Simulation summary

[optB88-vdW//rev-vdW-DF2] reaction Ni(CH2CHCH2)2* → Ni(CH2CHCH2)* + CH2CHCH2* on Ni-terminated δ-Ni2Si(100) (axes b < a < c) precovered with 5.7 Cl per nm², 1.05 nm² cell (remark: the same calculation in rev-vdW-DF2 missed its lab check on clean surfaces' barriers; the saddle has no imaginary mode on a rigid slab; close to its periodic image, so may depend on the cell's size): activation barrier from the adsorbed reactant = 0.51 eV, energy of the transition state relative to the gas-phase reactant = -1.19 eV
[HSE06] HfSiO4 [I41/amd], Ni on Hf's site, charge -2, spin 1, about C2v symmetry, nucleus: O with 1 Si at 1.61 Å, 1 Ni at 2.07 Å and 1 Hf at 2.18 Å, 2.07 Å from the atom with the most spin, mean of 2 alike: net p spin on the atom (in its PAW sphere) = 0.022 electrons
[ωB97X-D3(BJ)] gaseous YCl3(py), name: trichloro(pyridine)yttrium: zero-point energy = 2.581 eV
[HISS] hydrogen interstitial near the interface between orthorhombic Hf₀.₅Zr₀.₅O₂(100) and amorphous Al₂O₃, 3.5 Å into the amorphous Al2O3 from interface 1, bonded to 1 O at charge +1, bonded to 2 Al at charge -1 (remark: one site in one model; shallow levels aren't counted; its depth differs with its charge): stable charge with the Fermi level at the VBM of orthorhombic Hf0.5Zr0.5O2 = 1 e, stable charge with the Fermi level at the CBM of orthorhombic Hf0.5Zr0.5O2 = -1 e
[RPBE//rev-vdW-DF2] the reaction Al(CH3)I* → AlI* + CH3* on Al-terminated D023-ZrAl3(110): activation barrier from the adsorbed reactant = 0.39 eV
[r2SCAN] hexagonal GeO₂, defect pair of a Hf atom occupying a Ge lattice site and a P atom occupying a Ge lattice site, charge +1, C1 symmetry, local vibrational mode: the 2nd highest of 9, mainly a stretch of O-P: share of the mode's kinetic energy (on an O 1.53 Å from the defect's P) = 0.52, share of the mode's kinetic energy (on the defect's P) = 0.24, share of the mode's kinetic energy (on an O 1.52 Å from the defect's P) = 0.15, angle of the motion from the c axis (for the defect's P) = 82 degrees
[r2SCAN with semicore states] In₂O₃ in the amorphous state, In atom (bonded to 5 O at 2.07 to 2.20 Å), defect-free, quenched sample 7 (remark: such values missed their lab check, which had only other elements; a learned potential made the glass): quadrupole coupling C_Q of ¹¹⁵In = 82 MHz
[r2SCAN] Ca at the Σ9 (114)[1-10] symmetric tilt grain boundary in bcc Mo, most stable site, one solute atom per 0.84 nm²: shortest Ca-Mo distance from the solute = 2.87 Å, Bader charge of the Ca solute = 1.24 e, Voronoi volume of the Ca solute = 20.9 Å³
[RPBE//rev-vdW-DF2] Co(CO)₃(NO)* → Co(CO)₃* + NO* on the Al/Co-terminated CoAl(110) surface with 14.3 preadsorbed Al atoms/nm², 0.91 nm² cell (remark: the surface itself rearranges; the layer rearranges into a lower form than its reference; an adsorbed state may be short-lived; only an estimate, as no saddle converged): activation barrier from the adsorbed reactant = 0.43 eV
[r2SCAN+rVV10] one Br atom on free-standing graphene with a four-atom hole (one C and its three neighbours) whose 6 rim atoms each carry one H, at the transition state for passing through (remark: within the noise): harmonic wavenumber of the guest with the sheet held still (3rd highest mode) = 44 cm-1
[r2SCAN with half a core hole] a-InGaZnO (In:Ga:Zn = 3:2:1), O atom (neighbours Ga at 1.82 Å (which has 4 O), In at 2.09 Å (6 O), In at 2.14 Å (6 O)), defect-free, quenched sample 4, 1 eV broadening, energy scale calibrated to ZnO's measured peak (remark: such values missed their lab check; a learned potential made the glass): onset of the O K-edge absorption (where the cross-section reaches 0.25 Mb) = 531.79 eV, centroid of the O K-edge absorption (over 528 to 548 eV) = 538.71 eV, peak energy of the O K-edge absorption (1st of 2 peaks) = 534.1 eV, peak energy of the O K-edge absorption (2nd of 2 peaks) = 539.2 eV
[PBEsol] an uncharged 180° domain wall in an SnS-type monolayer of SnGeS2 (Ge and S above, Sn and S below), started on a row with an upper metal, two walls per 6 cells (remark: not checked against measurements; the wall may be at a saddle, and functionals differ widely): wall energy (negative if stripes are preferred) = 44.59 meV/Å, peak polar displacement between the walls as a share of the uniform layer's = 0.97
[DD-r2SCAN] alpha-Al₂O₃ [#167], defect pair of a Mg atom occupying an Al lattice site and a Mg atom occupying an Al lattice site, in its lowest form at each charge (remark: the supercell may bias an open shell's anisotropy; not checked against measurements): lowest principal value of the elastic dipole (positive if it expands the crystal) (charge -1, Fermi level at the valence band top) = 9.8 eV, middle principal value of the elastic dipole (positive if it expands the crystal) (charge -1, Fermi level at the valence band top) = 19.1 eV, highest principal value of the elastic dipole (positive if it expands the crystal) (charge -1, Fermi level at the valence band top) = 22.0 eV
[r2SCAN+rVV10//rev-vdW-DF2] reaction Al(CH3)2Cl* → Al(CH3)Cl* + CH3* on Al-terminated γ-TiAl(110) precovered with 3.7 CH3CH(CH3)O per nm², 1.37 nm² cell (remark: the same calculation in rev-vdW-DF2 missed its lab check on clean surfaces' barriers; the layer rearranges into a higher form than its reference, and a lower one may exist; the search may have missed a lower arrangement of the layer; any barrier to entering the layer is left out; no saddle, as the path falls straight to the products; the slab's lower magnetic state isn't used): energy of the proposed path's top relative to the gas-phase reactant = -0.48 eV
[PBE0-D3(BJ)/SMD//B3LYP-D4] cleavage of the Si-N bond in Si(NH₂)₃-NH₂ (Si3N4 cluster model) by aqueous HF in the presence of H₃PO₄, 3 further explicit waters, etchant at 1 mol/L, its parts already together, associative path (remark: this method missed its lab check; the change with temperature is unreliable; another of the molecules may react from a side branch more easily; ωB97M-V's Si-N barriers are far below those from measured etch rates): log10 of the Eyring rate per bond in s⁻¹ (80 °C, 1 mol/L of preassociated etchant) = 6.4, log10 of the Eyring rate per bond in s⁻¹ (160 °C, 1 mol/L of preassociated etchant) = 7.6
[RPBE//r2SCAN+rVV10] AlF₃ (amorphous), reaction Al* + CO(g) → Al(CO)* at a top Al atom (originally bonded to 5 F), 1.39 nm² cell (remark: not checked against measurements; a state may be metastable; one site of one small amorphous model): reaction energy of the ligand's uptake = 0.03 eV
[r2SCAN+rVV10] hydroxylated anatase TiO2(001), with 4.7 terminal OH per nm², surface Ti atom (bonded to 6 O; 1.4 Å below the adsorbate-free surface's top heavy atom) beside reacted XeF2 (split into Xe (with no bond to the surface) and 2 × F (on Ti)), coverage 0.78 per nm² (remark: the real surface's full reconstruction is left out; other products may be lower): shortest bond length Ti-O = 1.82 Å, longest bond length Ti-O = 2.21 Å
[PBEsol at r2SCAN's lattice] hexagonal La₂O₃, defect pair of an Y atom occupying a La lattice site and H in an interstitial position, charge +1, C1 symmetry, local vibrational mode: the 3rd highest of 3, a bend or wag of H across its bond to O: harmonic wavenumber = 732 cm-1
[rev-vdW-DF2//r2SCAN+rVV10] β-Si₃N₄(10-10) with 4.5 × 10¹⁴ NH₂/cm² and 4.5 × 10¹⁴ NH/cm², etch step (*N)2SiF2 + HCl(g) → (*N)SiClF2 + *NH (HCl breaking the Si-N back bond; once the site has reacted with 1 HF), 1.32 nm² cell (remark: r2SCAN+rVV10 missed its lab check on barriers; a higher saddle may lie on the way; the saddle covers only a later part of the step): transition-state energy (relative to the separated reactants) = 1.00 eV
[r2SCAN] substitutional N on an O site near the amorphous Al₂O₃/amorphous InGa₃Zn₂O₈ interface, 1.1 Å into the amorphous InGa3Zn2O8 from interface 1, at a site bonded to 2 Ga + 1 In (remark: one site in one model; the glass itself may hold the carrier; includes a wider rearrangement of the stack; not converged with the cell's size; an unsure charge correction; its depth differs with its charge; the same calculation in HSE06 missed its lab check): transition level above valence band of amorphous InGa3Zn2O8 (+5/+4) = 0.46 eV, transition level above valence band of amorphous InGa3Zn2O8 (+4/+3) = 0.80 eV
[harmonic transition-state theory on rev-vdW-DF2] the reaction Ni(CO)4* → Ni(CO)3* + CO* on Ni/Si-terminated NiSi(111) precovered with 7.8 Ni per nm², 1.16 nm² cell (remark: this method missed its lab check on clean surfaces' barriers; the saddle is mainly another motion than the bond's breaking; may be too fast, as any rise to the separated fragments isn't counted): log10 of the reaction probability per collision from the gas (300 °C) = 0.0
[PBEsol ΔSCF on r2SCAN+rVV10 geometries] distorted cubic TaN(100) without adsorbates, surface Ta atom (bonded to 5 N, and to C of the adsorbate; 0.5 Å below the adsorbate-free surface's top heavy atom; one of 2 alike) beside intact adsorbed Ru(EtCp)2, coverage 0.65 per nm² (remark: its lab check passed, but had no case like this; the thin slab distorts; the surface is metastable, as it has a lower form; a lower magnetic state wasn't used; partly dissociated, with a bond stretched by over 18%; the slab is probably too thin, so it may be 0.4 eV off; a bond of the surface opens): core-level Ta 4f7/2 binding-energy shift (relative to the substrate's own line) = -0.18 eV
[r2SCAN+rVV10] a free-standing (111) film of 6 cation layers cut from polar orthorhombic (Pca21) HfO2, polar axis c, with 1 × (OH⁻ added on the positive face and H⁺ added on the negative face), doped with 1 Ti for Hf per 45 Å² cell, dopants in the outermost cation layer at the polarization's positive face (remark: not checked against measurements): solution energy (taking up rutile TiO2 and giving off monoclinic HfO2) = 0.002 eV per Ti
[HSE06] Si₀.₇₅Ge₀.₂₅(001)/SiO₂ heterostructure with the Si₀.₇₅Ge₀.₂₅ epitaxially strained to Si, Si atom (bonded to 1 H at 1.56 Å and 3 Si at 2.33 to 2.34 Å; bonded to the added H; 7.7 Å into the Si0.75Ge0.25 from the interface) at interstitial H (charge +1; 6.8 Å into the Si0.75Ge0.25 from the interface) in a stack (remark: one small model of the interface; the alloy is an ordered stand-in): intrinsic-atomic-orbital (IAO) charge of Si (ground state) = 0.21 e
[r2SCAN-D4/SMD//B3LYP-D4] OH⁻ + N(CH₃)₄⁺ cleavage of GeH₃-H at its Ge-H bond in water, 3 further explicit waters, etchant at 1 mol/L, its parts already together, associative path (remark: this method missed its lab check; no saddle was found, so a constrained structure stands in for it): Gibbs energy of the second transition state relative to the separated reactants (Ge-H breaks, 25 °C) = 114.7 kJ/mol
[rev-vdW-DF2] N out-diffusion at the Al/Rh-terminated RhAl(110) surface, 1.3 N atoms/nm², from its most stable site up to 2.15 Å deep to that on the surface (remark: not checked against measurements): overall barrier (without zero-point energy) = 0.28 eV, zero-point correction to the barrier = -0.02 eV, rate prefactor (300 °C) = 6.7e+12 s⁻¹
[r2SCAN] amorphous indium-gallium oxide (1:5 In:Ga), H atom (of a hydroxyl; nearest O at 0.972 and 2.16 Å; its O has Ga at 1.90 Å (which has 4 O), In at 2.27 Å (6 O), In at 2.35 Å (6 O)) at interstitial H (charge +1; as a hydroxyl; nearest metals Ga at 2.3 Å, In at 2.6 Å, Ga at 2.7 Å, In at 2.9 Å and In at 2.9 Å) (remark: such values missed their lab check, which had only other elements; a learned potential made the glass): quadrupole coupling C_Q of ²H = 0.275 MHz, field-gradient asymmetry η = 0.08
[PBEsol on rescaled r2SCAN geometries] an extra Ar atom in amorphous Ti35Al15N50, in one cell, at the highest saddle of the easiest endless path, with nearby atoms Ti 2.20, Al 2.32, Ti 2.33, N 2.41 Å away, without zero-point energy (remark: not checked against measurements; for H in metallic glasses such barriers are mostly above the measured ones; a learned potential made the glass): activation energy of permeation (per atom, from Ar gas) = 7.21 eV
[HISS] wurtzite AlN [#186], Cr atom occupying an Al lattice site, net spin 3 μB at charge 0 and 4 μB at charge -1 (remark: this method missed its lab check): transition level above valence band (0/-1) = 3.86 eV, transition level below conduction band (0/-1) = 2.76 eV
[PBEsol on r2SCAN geometries] Ti₂AlN [#194], Pd in an interstitial position (remark: not checked against measurements): solution energy (against bulk Pd) = 0.77 eV
[HSE06 ΔSCF on r2SCAN+rVV10 geometries] bare Si(111) reconstructed 2×2 with adatoms and rest atoms, surface Si atom (bonded to 3 Si, and to Cl of the adsorbate; 0.2 Å above the adsorbate-free surface's top heavy atom) beside reacted HCl (split into Cl (on Si) and H (on Si)), coverage 0.65 per nm² (remark: the real surface's full reconstruction is left out; other products may be lower): core-level Si 2p3/2 binding energy (from the vacuum level of the adsorbate-free surface, calibrated to one measured line) = 105.15 eV, core-level Si 2p3/2 binding-energy shift (relative to the substrate's own line) = 1.05 eV
[r2SCAN] 4H-SiC, defect pair of a Mg atom occupying a Si lattice site and Si on the C site, on the quasi-cubic site of C and the quasi-cubic site of Si, net spin 1 μB at charge +1 and 0 μB at charge 0, in a metastable form at charge +1 (remark: one charge is never the lowest (negative U); such energies were too low in their lab check): vertical emission energy if radiative (electron capture at charge +1) = 2.17 eV, vertical photoionization energy (electron release from charge 0) = 2.57 eV, vertical photoionization energy (hole release from charge +1) = 0.43 eV